DFT results

Formula, Space group, Case, Functional, Remark, Result
HfC, "Fm-3m, No. 225", "Mn diffusing by the vacancy mechanism, occupying the C lattice site, associated with a missing C atom", RPBE on r²SCAN geometries, the same calculation in r2SCAN missed its lab check, Q at fixed vacancy concentration 2.05 eV
reactant complex of the gas-phase ligand exchange Ti(CH3)2Cp2 + Zn(C2H5)2 → Ti(C2H5)(CH3)Cp2 + Zn(C2H5)(CH3), -, in the singlet electronic state, ωB97X-D3(BJ), -, Zn–C separation for the bond created by the reaction 3.11 Å; MBO(Zn–C) for the bond formed during the reaction 0.06
Si on Ga's site with added H near the interface of Al2O3 on cation-terminated In0.5Ga0.5As(001), -, "3.7 Å into the In0.5Ga0.5As from interface 1, its upper cation-terminated (001) face against Al2O3", DFT (r2SCAN), one site in one model; not checked against measurements, "energy released on binding a free H atom, with the defect in charge state +1 both before and after 1.06 eV"
α-cristobalite SiO2(101) with 4.9 single silanols per nm², -, "band of the bend of OH bonded to Si (the higher in wavenumber of 2 such; one mode per cell) at the reacting site after the step O-SiH2I* + H2O → O-SiH2(OH)* + HI (earlier: SiH2I2 binds at O-H and loses I as HI), 1.6 nm² cell", r²SCAN+rVV10, not checked against measurements; the product may have lower forms, IR intensity per cell with the field normal to the surface 3.8 km/mol